With VASP (PBE, half hole), we obtain for the HO–Si–Si–CCH surface dimer under −0.5% strain a Si 2p shift of the left atom of 0.90 eV and a Si 2p shift of the right atom of 0.58 eV.
Calculations on a surface of H$_2$N–Si(O)–Si–OCH$_3$ dimers at a strain of +1% with Quantum ESPRESSO (PBE, equivalent core) yield a Si 2p shift of the left atom of 0.96 eV and a Si 2p shift of the right atom of 0.73 eV.
With VASP (PBE, half hole), we obtain for a +0.5% strained surface of H$_3$C–Si–CH$_2$–Si–CH$_3$ dimers a Si 2p shift of the left atom of 0.49 eV and a Si 2p shift of the right atom of 0.49 eV.
Calculations on the H–Si–Si–F surface dimer under +1% strain with Quantum ESPRESSO (PBE, equivalent core) yield a Si 2p shift of the left atom of 0.13 eV and a Si 2p shift of the right atom of 1.05 eV.
Calculations on HO–Si–O–Si(NH)–F dimers at −1% strain with VASP (PBE, half hole) yield a Si 2p shift of the left atom of 1.80 eV and a Si 2p shift of the right atom of 2.03 eV.
Calculations on the H$_3$C–Si–Si–NH$_2$ surface dimer under +2% strain with Quantum ESPRESSO (PBE, equivalent core) yield a Si 2p shift of the left atom of 0.25 eV and a Si 2p shift of the right atom of 0.61 eV.
Calculations on the HO–Si–O–Si(O)–OH surface dimer under −1% strain with Quantum ESPRESSO (PBE, equivalent core) yield a Si 2p shift of the left atom of 1.90 eV and a Si 2p shift of the right atom of 2.40 eV.
With r2SCAN ΔSCF with a full core hole, we obtain for HO–Si(NH)–CH2–Si–F dimers at +0.5% strain a Si 2p shift of the left atom of 1.24 eV and a Si 2p shift of the right atom of 1.48 eV.
Calculations on the H$_2$N–Si(O)–Si(NH)–OH dimer under +0.5% strain with VASP (PBE, initial state) yield a Si 2p shift of the left atom of 0.43 eV and a Si 2p shift of the right atom of 0.34 eV.
Calculations on H3CO–Si–Si(O)–CH3 dimers at +1% strain with Quantum ESPRESSO (PBE, equivalent core) yield a Si 2p shift of the left atom of 0.68 eV and a Si 2p shift of the right atom of 0.59 eV.
Calculations on a surface of HO-Si-Si-H dimer units with VASP (PBE, initial state) yield a Si 2p shift of the left atom of 0.55 eV and a Si 2p shift of the right atom of -0.09 eV.
With Quantum ESPRESSO (PBE, equivalent core), we obtain for HO–Si–CH2–Si–Cl dimers at +1.5% strain a Si 2p shift of the left atom of 0.82 eV and a Si 2p shift of the right atom of 0.87 eV.
Calculations on H3CO–Si–Si–NH2 dimers with r2SCAN ΔSCF with a full core hole yield a Si 2p shift of the left atom of 0.76 eV and a Si 2p shift of the right atom of 0.52 eV.
With Quantum ESPRESSO (PBE, equivalent core), we obtain for H3CO–Si–CH2–Si(O)–Br dimers at +1% strain a Si 2p shift of the left atom of 1.01 eV and a Si 2p shift of the right atom of 1.56 eV.
Calculations on H2N–Si–O–Si(NH)–Cl dimers at +0.5% strain with r2SCAN ΔSCF with a full core hole yield a Si 2p shift of the left atom of 1.41 eV and a Si 2p shift of the right atom of 2.02 eV.
With r2SCAN ΔSCF with a full core hole, we obtain for the −0.5%-strained surface terminated by HS–Si–NH–Si(O)–PH$_2$ dimers a Si 2p shift of the left atom of 1.20 eV and a Si 2p shift of the right atom of 1.40 eV.
With VASP (PBE, half hole), we obtain for the H-Si-O-Si(O)-NH$_2$ dimer structure at an applied strain of +0.5% a Si 2p shift of the left atom of 1.21 eV and a Si 2p shift of the right atom of 1.84 eV.
Calculations on the +0.5%-strained O-bridged Si dimer structure terminated by H (left) and F (right) with VASP (PBE, half hole) yield a Si 2p shift of the left atom of 1.09 eV and a Si 2p shift of the right atom of 1.90 eV.
Calculations on the −1.9%-strained Br–Si–NH–Si(O)–OCH$_3$ dimer with r2SCAN ΔSCF with a full core hole yield a Si 2p shift of the left atom of 1.31 eV and a Si 2p shift of the right atom of 1.76 eV.
With VASP (PBE, initial state), we obtain for Cl–Si–Si–H dimers at −1% strain a Si 2p shift of the left atom of 0.68 eV and a Si 2p shift of the right atom of -0.06 eV.
Calculations on the F–Si(O)–Si–H dimer at a strain of −1% with VASP (PBE, initial state) yield a Si 2p shift of the left atom of 0.91 eV and a Si 2p shift of the right atom of -0.17 eV.
With Quantum ESPRESSO (PBE, equivalent core), we obtain for a +2%-strained surface of H$_3$C–Si–Si–H dimers a Si 2p shift of the left atom of 0.29 eV and a Si 2p shift of the right atom of 0.18 eV.
With Quantum ESPRESSO (PBE, equivalent core), we obtain for the HO–Si–Si–NH$_2$ surface dimer under −1% strain a Si 2p shift of the left atom of 0.95 eV and a Si 2p shift of the right atom of 0.64 eV.
Calculations on H2N–Si–O–Si(O)–OH dimers at −1% strain with Quantum ESPRESSO (PBE, equivalent core) yield a Si 2p shift of the left atom of 1.58 eV and a Si 2p shift of the right atom of 2.38 eV.